First-principles data

compound; case; theory; kinetic energy of the fragment of 1 Al and 1 Cl along the normal (at 186.82 fs) [eV]; kinetic energy of the fragment of 1 Al and 1 Cl along the normal (at 241.36 fs) [eV]
initially adsorbate-free Al(110) slab with Cl added at an areal density of 4.4 nm⁻²; recoil ejection of AlCl from the surface, kick along the outward normal to the group fragment of 1 Al and 1 Cl as a whole with ligands that it shared with its neighbours, which has 7 Al-Al, 1 Al-Cl and 1 Cl-Al bonds to the surface and whose Al lies 2.12 Å below the highest atom, 0.90 nm² cell at 0 K, one trajectory after a recoil of 3.208 eV; r2SCAN molecular dynamics; 0.38; 0.21